First-principles data

## amorphous gallium-zinc oxide (5:1 Ga:Zn), Ga atom (bonded to 5 O; 3.49 Å from the defect) at an O vacancy holding one H (charge +1; as H on metal; the missing O was bonded to 3 Ga and 1 Zn; nearest metals Ga at 1.7 Å, Ga at 2.1 Å, Ga at 2.3 Å, Zn at 2.8 Å and Ga at 3.5 Å)
HSE06 on r2SCAN geometries results
remark: such values missed their lab check; a learned potential made the glass
quadrupole coupling C_Q of ⁷¹Ga: -13.2 MHz